Crystal  Symmetry  System  Method  Remark  Result
Ag₂CdSiTe₄  I-42m  -  PET-MAD-S 1.6+D3(BJ) (machine-learned potential)  -  polycrystalline shear modulus in the Voigt-Reuss-Hill approximation 14.03 GPa; modulus of elasticity (Hill average) 38.30 GPa; elastic constant C11 57.30 GPa; elastic constant C12 41.90 GPa; elastic constant C13 41.64 GPa; elastic constant C33 60.36 GPa
AsRhTe  P2₁3  -  PET-OMAD-S (machine-learned potential)  without LO-TO splitting  highest phonon wavenumber at q = 0 (without LO–TO splitting) 237 cm^-1
F₄SbTl  C2  under biaxial strain of -2% in the (001) plane  r²SCAN  -  E_strain 1.250 meV atom⁻¹; average of the two in-plane principal stresses (tension taken as positive) -0.526 GPa
Cu₂RhTi  I4/mmm  -  GGA-PBEsol  -  K_0 194 GPa
InOTi₃  Cmmm  -  GGA-PBEsol  without LO-TO splitting  highest phonon wavenumber at q = 0 (without LO–TO splitting) 608 cm^-1
As₄Ga₂In₃P  Cm  -  MACE-MPA-0 (machine-learned potential)  -  E_f -0.28 eV atom⁻¹
Ga₂S₅Sb₂Se  C2  -  HSE  -  theoretical density 3.873 g/cm^3; mean nearest-neighbour (NN) spacing 2.336 angstrom; a-axis lattice constant 11.16 angstrom; b lattice parameter 6.624 angstrom; cell parameter along the c axis 8.849 angstrom; conventional-cell β 125.3 degrees
LuNSc₂  R-3m  -  GGA-PBEsol  -  ρ × λ (directional average) 15.46 10⁻¹⁶ Ω m²; (ρλ)_ab 16.69 10⁻¹⁶ Ω m²; ρ_0 × λ (∥ c) 13.49 10⁻¹⁶ Ω m²; ν (Hill average) 0.295; polycrystalline P-wave velocity 4.504 km s⁻¹; transverse acoustic velocity v_T in polycrystalline form 2.428 km s⁻¹
BaPt₂Zn₃  P6/mmm  -  HSE  -  E_f -0.63 eV atom⁻¹
C₃NbVW  Amm2  -  PET-MAD-S 1.6 (machine-learned potential)  -  E_f -0.30 eV atom⁻¹
AlAs₃B₂  I-4m2  under 10 GPa  PET-OMat-S (machine-learned potential)  -  V/N 15.5 A^3/atom
HI₂Tl  C2/c  -  DFT-LDA  -  theoretical direct band gap 2.765 eV